DFT results

PET-OMAD-S (machine-learned potential) run on BeCdNCl [P3m1, trigonal], at 20 GPa finished: lowest optical phonon frequency at Γ (imaginary shown as negative) = 110.6 cm⁻¹
GGA-PBEsol run on copper indium gallium oxide (Cu2InGaO4) [P-3m1, trigonal], +1.2% uniaxial strain along [1-100] finished: lowest optical phonon frequency at Γ (imaginary shown as negative) = 41.31 cm⁻¹
GGA-PBEsol run on rutile MgF2 [P42/mnm], -2.4% biaxial strain in the (001) plane finished: lowest optical phonon frequency at Γ (imaginary shown as negative) = 62.12 cm⁻¹, average electronic part of the relative permittivity = 2.009, directionally averaged long-wavelength refractive index = 1.417, birefringence Δn (n_e − n_o) = 0.018; vs measured: unstrained MgF2 (P42/mnm): size of the birefringence 0.012 (single crystal, green light, optically positive); unstrained MgF2 (rutile, P42/mnm): electronic permittivity 1.91; unstrained MgF2 (tetragonal, P42/mnm): refractive index 1.38 (anisotropic)
PET-OMat-S+D3(BJ) (machine-learned potential) run on Zn2SSe [P3m1, trigonal], at 2 GPa finished: lowest optical phonon frequency at Γ (imaginary shown as negative) = 41.93 cm⁻¹
SevenNet-l3i5 (machine-learned potential) run on Hg4MgSeTe4 [I-4, tetragonal] finished: lowest optical phonon frequency at Γ (imaginary shown as negative) = 18.90 cm⁻¹
GGA-PBEsol run on SnGe3O8 [P2, monoclinic], +1% uniaxial strain along [001] finished: lowest optical phonon frequency at Γ (imaginary shown as negative) = 159.4 cm⁻¹, average electronic part of the relative permittivity = 4.697, directionally averaged long-wavelength refractive index = 2.167
GGA-PBE run on strontium cadmium zinc arsenide (SrCdZnAs2) [P3m1, trigonal], +3% biaxial strain in the (0001) plane finished: lowest optical phonon frequency at Γ (imaginary shown as negative) = 57.89 cm⁻¹
Stillinger-Weber (force field) run on Hg3Zn2S3Se2 [Cm, monoclinic] finished: lowest optical phonon frequency at Γ (imaginary shown as negative) = 51.37 cm⁻¹
SevenNet-l3i5 (machine-learned potential) run on WC-type VN, +2% uniaxial strain along [1-100] finished: lowest optical phonon frequency at Γ (imaginary shown as negative) = 443.5 cm⁻¹
PET-OMat-S (machine-learned potential) run on SnGeO4 [Cmmm, orthorhombic] finished: lowest optical phonon frequency at Γ (imaginary shown as negative) = 94.85 cm⁻¹
PET-OMAD-S (machine-learned potential) run on tungsten selenide (WSe2), isolated sheet, on the lattice of WS2 finished: lowest optical phonon frequency at Γ (imaginary shown as negative) = 168.9 cm⁻¹
MACE-MPA-0 (machine-learned potential) run on K2SiBrI5 [I4mm, tetragonal] finished: lowest optical phonon frequency at Γ (imaginary shown as negative) = -27.35 cm⁻¹
CHGNet 0.3.0 (machine-learned potential) run on MgPb2TeO6 [Fm-3m, cubic], +0.5% biaxial strain in the (001) plane finished: lowest optical phonon frequency at Γ (imaginary shown as negative) = -163.4 cm⁻¹
PBE+D3(BJ) run on InGaS2 [R3m], +1% biaxial strain in the (0001) plane finished: lowest optical phonon frequency at Γ (imaginary shown as negative) = 56.14 cm⁻¹
PET-OMat-S (machine-learned potential) run on Mg4STe3 [P-4m2, tetragonal], +1.5% biaxial strain in the (001) plane, other dimensions held finished: lowest optical phonon frequency at Γ (imaginary shown as negative) = 47.52 cm⁻¹
MACE-MPA-0 (machine-learned potential) run on rhenium iron nitride (ReFe3N) [Pm-3m, cubic] finished: lowest optical phonon frequency at Γ (imaginary shown as negative) = 17.19 cm⁻¹
r²SCAN run on Ca3SiSe [Imma, orthorhombic] finished: lowest optical phonon frequency at Γ (imaginary shown as negative) = -67.01 cm⁻¹
GGA-PBE run on Ge5Si [P3m1, trigonal], +2.25% biaxial strain in the (11-20) plane finished: lowest optical phonon frequency at Γ (imaginary shown as negative) = 57.51 cm⁻¹
PBEsol+D3(BJ) run on moschelite (HgI) [I4/mmm] (remark: doubtful: it relaxed to a cell whose proportions differ from the given one's by over 8%) finished: lowest optical phonon frequency at Γ (imaginary shown as negative) = 29.90 cm⁻¹
MACE-MPA-0 (machine-learned potential) run on intermetallic ScTaReZn [F-43m, cubic] finished: lowest optical phonon frequency at Γ (imaginary shown as negative) = 124.7 cm⁻¹
PET-MAD-S 1.6 (machine-learned potential) run on SnGeP2 [I-42d] finished: lowest optical phonon frequency at Γ (imaginary shown as negative) = 43.11 cm⁻¹
MS2 run on Li2SnN2 [P-3m1] (remark: doubtful) finished: lowest optical phonon frequency at Γ (imaginary shown as negative) = 268.2 cm⁻¹
GGA-PBEsol run on intermetallic IrCo2Al [P4/mmm, tetragonal] finished: lowest optical phonon frequency at Γ (imaginary shown as negative) = 153.4 cm⁻¹
GGA-PBEsol run on copper bismuth gallium oxide (Cu2BiGaO4) [P-3m1, trigonal] finished: lowest optical phonon frequency at Γ (imaginary shown as negative) = 30.41 cm⁻¹